First-principles data

ThCmO4 (I4_1/amd) by DFT-r2SCAN => computed Eg (with SOC) 0.42 eV
AgScUSe4 (Imma) by r2SCAN+rVV10 => me* along c 3.8 mₑ, me* along b 5.5 mₑ, me*[100] 7.2 mₑ
BaScGa (P4/nmm) by DFT-r2SCAN => interband part of Im ε(ω) at a photon energy of 3 eV 12, interband part of Im ε(ω) at a photon energy of 5 eV 5.2
VMn4Co10Si5 (R-3m) by DFT-r2SCAN => magnetisation μ0M 1.22 T, spin polarization at EF 100 %
NbAu3Zn2 (P4/mmm) by DFT-r2SCAN => E_form -0.21 eV atom⁻¹
ZnPd(NH3)4(C2O4)2·4H2O (I222) by DFT-HSE06 => computed electronic band gap 5.07 eV
Hf3NbAl8 (R3m) by DFT-r2SCAN => shear elastic modulus 102 GPa, Young's modulus (Y) 244 GPa, transverse contraction ratio 0.19, mass density 6.97 g/cm^3, modulus of hydrostatic compression 133 GPa, AU 0.03
Sc2MgAl9 (P4/mmm) by DFT-r2SCAN => plasma frequency ωp 5.48 eV, RMS Fermi velocity 7.39 ×10⁵ m/s, resistivity–mean free path product (ρλ) 13.3 ×10⁻¹⁶ Ω m², smallest principal plasma frequency 5.11 eV, maximum plasma energy ħω_p 5.65 eV, electrical resistivity times electron mean free path (ρ·λ) for transport along the best axis 12.7 ×10⁻¹⁶ Ω m²
pyrochlore Pr2Ru2O7 by DFT-r2SCAN => average electron effective mass 1.40 mₑ
TlFeO3 (Pnma) by r2SCAN+U => magnitude of the Fe spin magnetic moment with spin-orbit coupling 3.96 Bohr magnetons
BaTaS3 (Pnma) by DFT-r2SCAN => average interband ε₂ between 800 and 2500 nm 0.74
PrFeSi2 (Cmcm) by DFT-r2SCAN => ρλ figure of merit along the worst transport axis 40.7 ×10⁻¹⁶ Ω m²
Rb3InS3 (C2/m) by r2SCAN+rVV10 => splitting of the top two valence bands 0.01 eV
SrAuZn2Al (Imm2) by DFT-r2SCAN => interband part of Im ε(ω) at a photon energy of 3 eV 7.8, interband part of Im ε(ω) at a photon energy of 5 eV 4.3
SnAs4Te7 (P-3m1) by r2SCAN+rVV10 => average volume per atom 28.6 Å³/atom
CuGa2Te3I (Cm) by r2SCAN+rVV10 => mean Bader basin volume V_Bader of Cu 16.8 Å³, mean Bader basin volume V_Bader of Ga 17.9 Å³, mean Bader basin volume V_Bader of Te 38.6 Å³, mean Bader basin volume V_Bader of I 43.3 Å³
HfTi2Ni2 (P4/mbm) by DFT-r2SCAN => CIELAB lightness L* 79, CIELAB red-green coordinate a* 2, CIELAB b* 3, chroma C* 3
SrLaPt2Ga2 (P-3m1) by DFT-r2SCAN => reflectivity (450 nm) 38 %, reflectivity (550 nm) 50 %, reflectivity (633 nm) 57 %, reflectivity (650 nm) 60 %
Ca4RuAg (C2/c) by DFT-r2SCAN => interband part of Im ε(ω) at a photon energy of 0.5 eV 58, interband part of Im ε(ω) at a photon energy of 0.75 eV 38, interband part of Im ε(ω) at a photon energy of 1 eV 31, interband part of Im ε(ω) at a photon energy of 1.25 eV 26, interband part of Im ε(ω) at a photon energy of 1.5 eV 22, interband part of Im ε(ω) at a photon energy of 2 eV 11
Rb2Ag3Cl8 (P4/mmm) by r2SCAN+rVV10 => E_form -1.13 eV atom⁻¹
Ca3Cu2Al7 (R-3m) by DFT-r2SCAN => hyperbolic bandwidth 0.00 eV, average interband ε₂ between 800 and 2500 nm 39
BaCdCl4 (P4/nbm) by r2SCAN+rVV10 => Cd–Cl nearest-neighbor distance 2.50 Å, Ba–Cl nearest-neighbor distance 3.14 Å
Fe3Co (Cmme) by DFT-r2SCAN => mean Bader basin volume V_Bader of Fe 11.6 Å³, mean Bader basin volume V_Bader of Co 11.5 Å³
Zr2Co3Ir (R-3m) by DFT-r2SCAN => E_form -0.43 eV atom⁻¹
ZrPt (Cmcm) by DFT-r2SCAN => interband part of Im ε(ω) at a photon energy of 3 eV 12, interband part of Im ε(ω) at a photon energy of 5 eV 11
ZnCr2(SeO3)4 (Pc) by r2SCAN+U shifted to the HSE06 gap => photon energy at which the direct absorption coefficient reaches 1 μm⁻¹ 4.30 eV, computed onset–gap separation (E_onset − E_gap) 0.34 eV, photon energy at which the direct absorption coefficient reaches 10 μm⁻¹ 5.42 eV, absorption coefficient at 589 nm from direct transitions 0.00 per μm, limiting efficiency of a 0.5-micrometre-thick solar cell based on the direct absorption spectrum 0.0 %
RbZr2Se6 (Immm) by r2SCAN+rVV10 => real permittivity ε′ at 633 nm 4.8, imaginary part of the relative permittivity at 633 nm 3.6
Pt3Bi4 (C2/m) by DFT-r2SCAN => partial DOS of Pt 5d states at EF per eV and Pt atom 0.30, partial DOS of Bi 6s states at EF per eV and Bi atom 0.048, partial DOS of Bi 6p states at EF per eV and Bi atom 0.47
Ba2Mg3In4Al (P-4m2) by DFT-r2SCAN => DOS at the Fermi level 0.39 per eV per atom
spinel Tm2MgSe4 by DFT-HSE06 (remark: 4f levels left out) => computed minimum direct band gap 2.23 eV
K3AuSe2 (R-3c) by r2SCAN+rVV10 shifted to the HSE06 gap => photon energy at which the direct absorption coefficient reaches 1 μm⁻¹ 3.76 eV, computed onset–gap separation (E_onset − E_gap) 0.62 eV, photon energy at which the direct absorption coefficient reaches 10 μm⁻¹ 4.11 eV, absorption coefficient at 589 nm from direct transitions 0.00 per μm, limiting efficiency of a 0.5-micrometre-thick solar cell based on the direct absorption spectrum 0.7 %
Ca2Pt4Ga3Si (P-4m2) by DFT-r2SCAN => computed electronic band gap 0.00 eV